Calculated properties

Q: What does PBE give for Al<sub>3</sub>Ga<sub>2</sub>As<sub>3</sub>Sb<sub>2</sub> [R3m, no. 160]?
A: The mixing energy relative to Ga<sub>5</sub>As<sub>3</sub>Sb<sub>2</sub> and Al<sub>5</sub>As<sub>3</sub>Sb<sub>2</sub> in the R3m structure is 3.040 meV atom⁻¹.